When Nb substituting for Ta in TaIr (P4/mmm) (25% Nb) is calculated with revTPSS, the D(E) averaged from about 0.4 eV below to about 0.4 eV above EF is 0.758 states/eV per atom. When a neutral Ag vacancy (site 3 of 5) in Ag5CuAl4 (Pm) (40-atom cell) is calculated with DFT-HSE06, the D(E) averaged from about 0.4 eV below to about 0.4 eV above EF is 0.218 states/eV per atom. We ran HLE17 on WPt2 (Immm) and found that its D(E) averaged from about 0.4 eV below to about 0.4 eV above EF is 0.596 states/eV per atom. When Ta5Mo2 (R-3m, rhombohedral) is calculated with DFT-PBEsol, the D(E) averaged from about 0.4 eV below to about 0.4 eV above EF is 0.938 states/eV per atom, the arithmetic mean of the Voigt and Reuss shear moduli is 74.12 GPa, the Hill-averaged Young's modulus is 200.5 GPa, the single-crystal elastic constant C11 is 314.9 GPa, the single-crystal elastic constant C12 is 185.8 GPa and the single-crystal elastic constant C13 is 169.0 GPa. We ran DFT-PBEsol on a neutral Zn_Zr center (8-fold site) in Zr5ZnSb3 (P6_3/mcm, hexagonal) (calculated in a cell of 36 atoms) and found that its D(E) averaged from about 0.4 eV below to about 0.4 eV above EF is 0.529 states/eV per atom. We ran DFT-HSE06 on a neutral V_Ga center (next to 2 Ga, 5 Hf and 2 Zr) in ordered Hf0.5Zr0.5Ga (C2, monoclinic) (calculated in a cell of 32 atoms) and found that its D(E) averaged from about 0.4 eV below to about 0.4 eV above EF is 0.475 states/eV per atom. When Hf4Bi2SbP (P-3m1) is calculated with mTASK, the D(E) averaged from about 0.4 eV below to about 0.4 eV above EF is 0.259 states/eV per atom. When Pd5Sn (R32, rhombohedral) is calculated with HISS, the D(E) averaged from about 0.4 eV below to about 0.4 eV above EF is 0.369 states/eV per atom. When a Bi_Ni center in HfNi2Si2 (I4/mmm, tetragonal) (10% Bi substitution) is calculated with DFT-PBEsol, the D(E) averaged from about 0.4 eV below to about 0.4 eV above EF is 0.418 states/eV per atom. When Ca6AuAg (I4/mmm, tetragonal) is calculated with DFT-PBEsol (remark: doubtful: it relaxed to a cell whose proportions differ from the given one's by over 8%), the D(E) averaged from about 0.4 eV below to about 0.4 eV above EF is 0.895 states/eV per atom. We ran r2SCAN+D3(BJ) on a neutral Ga_Ta center (3-fold site) in Ta5GaB2 (Fmmm, orthorhombic) (calculated in a cell of 32 atoms) and found that its D(E) averaged from about 0.4 eV below to about 0.4 eV above EF is 0.436 states/eV per atom. When Y2Ta2C3 (P-1, triclinic) is calculated with r2SCAN+SOC, the D(E) averaged from about 0.4 eV below to about 0.4 eV above EF is 0.388 states/eV per atom. We ran MS-PBEl on a neutral H interstitial in IrPdSi (F-43m) (48-atom cell) and found that its D(E) averaged from about 0.4 eV below to about 0.4 eV above EF is 0.324 states/eV per atom. When a neutral V_Pd center (site 3 of 4) in TiMoPd6 (Pmm2, orthorhombic) (calculated in a cell of 32 atoms) is calculated with AM05, the D(E) averaged from about 0.4 eV below to about 0.4 eV above EF is 0.709 states/eV per atom. We ran vdW-DF2 on an Au_Cu center (next to 6 Cu and 6 Ir) in Ir3PtCu4 (C2/m, monoclinic) (site fraction 1/16) and found that its D(E) averaged from about 0.4 eV below to about 0.4 eV above EF is 1.089 states/eV per atom. When tetragonal diplatinum silicide is calculated with DFT-r2SCAN, the D(E) averaged from about 0.4 eV below to about 0.4 eV above EF is 0.254 states/eV per atom. We ran r2SCAN+SOC on a neutral Ag vacancy in Pt5Ag (P4/mmm) (24-atom cell) and found that its D(E) averaged from about 0.4 eV below to about 0.4 eV above EF is 1.187 states/eV per atom. We ran DFT-PBEsol on Fe6BSiGe (P-6) and found that its D(E) averaged from about 0.4 eV below to about 0.4 eV above EF is 0.693 states/eV per atom, its spin polarization around the Fermi energy is -42.75 %, its maximum spin magnetic moment on a single atom is 2.198 Bohr magnetons, its magneto-crystalline anisotropy energy per atom (positive values indicate an easy axis) is 0.008 meV atom⁻¹, its magnetocrystalline anisotropy energy density (positive for an easy axis) is 0.121 MJ/m³ and its orbital moment m_orb of the most strongly magnetic element is 0.048 Bohr magnetons. When a neutral Fe vacancy in Sc4FeRh3 (I4/mmm) (32-atom cell) is calculated with DFT-HSE06, the D(E) averaged from about 0.4 eV below to about 0.4 eV above EF is 0.279 states/eV per atom. When a neutral Pt_Sb center in LiMgPtSb (F-43m, cubic) (calculated in a cell of 32 atoms) is calculated with rVV10, the D(E) averaged from about 0.4 eV below to about 0.4 eV above EF is 0.210 states/eV per atom. When Mg8Au3Sn2 (Cmmm, orthorhombic) is calculated with optB88-vdW, the D(E) averaged from about 0.4 eV below to about 0.4 eV above EF is 0.289 states/eV per atom. We ran r2SCAN+SOC on La substituting for Nb in Nb (Im-3m) (1 in 32) and found that its D(E) averaged from about 0.4 eV below to about 0.4 eV above EF is 1.343 states/eV per atom. When Nb5B2As (Fmmm, orthorhombic) is calculated with HSE12s, the D(E) averaged from about 0.4 eV below to about 0.4 eV above EF is 0.223 states/eV per atom. When a neutral O_i center in BaSr3Pd (Pm-3m, cubic) (calculated in a cell of 35 atoms) is calculated with DFT-r2SCAN, the D(E) averaged from about 0.4 eV below to about 0.4 eV above EF is 0.776 states/eV per atom.